| Formula | Case | Method | Remark | Co-adsorption energy of both molecules before reaction (negative if bound) [eV] |
|---|---|---|---|---|
| amorphous SiO2 surface with 1.4 free OH/nm² | etch step (*O)3Si(OH) + HF(g) + NH3(g) → (*O)3SiF + H2O(g) + NH3(g) (HF replacing OH, with NH3 as the proton's relay), reaction site: Si, initial bonds to O: 1.62, 1.64, 1.64 and 1.66 Å, bond broken: 1.62 Å, cell area: 1.45 nm² | HSE06-D3(BJ)//r2SCAN+rVV10 with a ωB97M-V cluster correction | not checked against measurements; one patch of a glass that a learned potential made; one site of one small amorphous model; the surface is metastable, as it has a lower form | -2.00 |